We ran r2SCAN+rVV10 on a free-standing (001) film of 6 cation layers cut from tetragonal (P42/nmc) ZrO2 (indexed on a 3.6 × 3.6 × 5.2 Å cell, with 1 NH3 taken up on each face per 26 Å² cell) (remark: not checked against measurements; the film left that phase as it relaxed, and what it became depends on the search) and found that its mean surface M–(μ_4-O) bond distance is 2.23 Å and its mean QTAIM charge of surface O with 4 nearest-neighbour cations is -1.36 e. We ran r2SCAN+rVV10 on the 6-cation-layer free-standing (0001) slab of hexagonal wurtzite ZnO (P63mc) (2×2 supercell, 1 OH⁻ adsorbed on the positive surface and as many H⁺ on the negative surface per 36 Å² cell) (remark: not checked against measurements) and found that its average metal–oxygen bond distance for O bonded to 4 cations at the positively poled surface is 1.98 Å, its mean net Bader charge of O coordinated to 4 metal atoms at the positive polar face is -1.26 e, its ⟨d(M–OH)⟩ for μ_3-OH on the P+ face is 2.18 Å and its average net Bader charge of 3-fold cation-coordinated OH at the positive polar surface is -0.71 e.